formula & case & theory & remark & result \\
\hline
zinc blende AlN with Sr on 12.5% of the cation sites and Zr on 12.5% of the cation sites & stress-free, one quasi-random Al36Sr6Zr6N48 cell & r²SCAN+rVV10 & the same calculation in HSE06 missed its lab check & calculated E$_{gap}$ (counting any defect levels) 1.9 eV \\
ZB ZnO containing 4.17% sodium and 4.17% yttrium (cation basis) & 0 GPa, Zn$_{44}$Na$_2$Y$_2$O$_{48}$ quasirandom supercell, single configuration & HSE06 on r²SCAN+rVV10 geometries & this method missed its lab check & calculated E$_{gap}$ (counting any defect levels) 2.1 eV \\
antipolar orthorhombic Pbca ZrO$_2$ with 1.56% uncompensated O vacancies on the O sites & epitaxially matched to polar-phase (111) at 0% in-plane biaxial strain, oriented to minimize its own energy, Zr$_{32}$O$_{63}$ cell & DFT (LDA) & not checked against measurements & calculated E$_{gap}$ (counting any defect levels) 1.2 eV \\
wurtzite GaN co-doped with Li (12.5% of cation sites) and Ta (12.5% of cation sites) & cell relaxed to zero stress, single Ga$_{36}$Li$_6$Ta$_6$N$_{48}$ SQS, lowest-energy polarization inversion path found with no imposed uniformity, 48 f.u. & HSE06 on r²SCAN+rVV10 geometries & - & calculated E$_{gap}$ (at the transition state) 1.5 eV \\